Simulation summary

* TlGaSe2-type TlInS2, carriers: holes: HSE06 with spin-orbit coupling where it matters, averaged at 300 K, over all directions mean hole mass in HSE06 0.47 mₑ
* AgCuMgSiTe3Se in No. 7, carriers: holes: HSE06 with spin-orbit coupling where it matters, averaged at 300 K, over all directions mean hole mass in HSE06 0.50 mₑ